{"formula": "orthorhombic Hf4PtGa3", "sg": "Pmm2", "case": "Ga_Pt[0] center, 32-atom cell", "xc": "r2SCAN meta-GGA", "electronic density of states near the Fermi level (within about 0.4 eV) [states/eV per atom]": 0.554}
{"formula": "monoclinic ordered Ta0.6Nb0.4W", "sg": "P2/m", "case": "W_Ta[0] center (next to 1 Nb, 3 Ta and 4 W), 40-atom cell", "xc": "HSE06 hybrid DFT", "electronic density of states near the Fermi level (within about 0.4 eV) [states/eV per atom]": 0.649}
{"formula": "monoclinic Hf5TiN5", "sg": "C2/m", "xc": "r2SCAN+SOC", "electronic density of states near the Fermi level (within about 0.4 eV) [states/eV per atom]": 0.382}
{"formula": "tetragonal RuPt", "sg": "P4/nmm", "case": "Ni_Pt center, 1 in 16", "xc": "r2SCAN meta-GGA", "electronic density of states near the Fermi level (within about 0.4 eV) [states/eV per atom]": 0.901}
{"formula": "rock-salt AlAs", "xc": "DFT-LDA", "electronic density of states near the Fermi level (within about 0.4 eV) [states/eV per atom]": 0.378}
{"formula": "tetragonal La2Ru3CoGa4", "sg": "P-4m2", "case": "Vac_Ru[0] center (site 1 of 3), 30-atom cell", "xc": "DFT (PBEsol)", "electronic density of states near the Fermi level (within about 0.4 eV) [states/eV per atom]": 0.760}
{"formula": "monoclinic MgCu2V2O8", "sg": "C2/m", "case": "Cl_O center (next to 2 Cu and 1 V), 1 in 16", "xc": "DFT (PBEsol)", "remark": "not the ground state", "electronic density of states near the Fermi level (within about 0.4 eV) [states/eV per atom]": 0.223, "spin polarization near EF [%]": -23.36, "total magnetization of the cell [μ_B]": 2.893, "largest local spin magnetic moment μ_spin [μ_B]": 0.525}
{"formula": "cubic Cr23C6", "sg": "Fm-3m", "case": "Lu_Cr center (3-fold site), 1 in 23", "xc": "HSE06 hybrid DFT", "electronic density of states near the Fermi level (within about 0.4 eV) [states/eV per atom]": 0.404}